Within harmonic transition-state theory on r2SCAN+rVV10//rev-vdW-DF2, the dissociation of adsorbed NHN into adsorbed N2 and H on Mo(111) (remark: the same calculation in rev-vdW-DF2 missed its lab check on barriers) is found to have a 200 °C forward rate constant, log10(k/s⁻¹) of 5.7, a 300 °C forward rate constant, log10(k/s⁻¹) of 7.0, a 400 °C forward rate constant, log10(k/s⁻¹) of 8.0 and a log10(k_rev/s⁻¹) at 300 °C, per site at unit coverages of -0.3. Within harmonic transition-state theory on RPBE//rev-vdW-DF2, breakdown of COOH already adsorbed on ruthenium (10-15) into CO* and OH* is found to have a 200 °C forward rate constant, log10(k/s⁻¹) of 10.0, a 300 °C forward rate constant, log10(k/s⁻¹) of 10.6, a 400 °C forward rate constant, log10(k/s⁻¹) of 11.1 and a log10(k_rev/s⁻¹) at 300 °C, per site at unit coverages of 2.9. the reaction Al(Me-amd)(CH3)* → Al(Me-amd)* + CH3* on Rh(111) (Me-amd: N,N'-dimethylacetamidinate) was studied in harmonic transition-state theory on rev-vdW-DF2 (remark: this method missed its lab check on barriers; no saddle, as the path falls straight to the products), where its 200 °C forward rate constant, log10(k/s⁻¹) equals 7.9, its 300 °C forward rate constant, log10(k/s⁻¹) equals 9.2, its 400 °C forward rate constant, log10(k/s⁻¹) equals 10.2 and its log10(k_rev/s⁻¹) at 300 °C, per site at unit coverages equals 9.6.